4H-carborundum, Mn-on-Si substitution, 4H polytype, charge 0, spin 3/2, on the hexagonal site of Si, about C3v symmetry, nucleus: Si with 4 C at 1.85 to 1.89 Å, 3.09 Å from the atom with the most spin, mean of 3 alike / DD-PBE0 on HSE06 geometries (remark: may be spin-contaminated) / site spin magnetisation (Voronoi-cell integration): 0.014 electrons
diamond cubic Si [Fd-3m], Au on Si's site next to N on Si's site, charge -1, spin 1/2, about Cs symmetry, nucleus: Au with 3 Si at 2.36 to 2.38 Å, part of the defect and with the most spin / DD-PBE0 on HSE06 geometries / site spin magnetisation (Voronoi-cell integration): 0.194 electrons
monoclinic hafnium(IV) oxide, F-on-O substitution adjacent to a N-on-O substitution, charge +1, spin 1/2, on the O site with 3 Hf at a mean 2.08 Å and the O site with 3 Hf at a mean 2.08 Å, about C1 symmetry, nucleus: F with 3 Hf at 2.17 to 2.28 Å and 1 O at 2.48 Å, part of the defect, 2.76 Å from the atom with the most spin / r2SCAN on HSE06 geometries (remark: this charge is never the stable one) / site spin magnetisation (Voronoi-cell integration): 0.007 electrons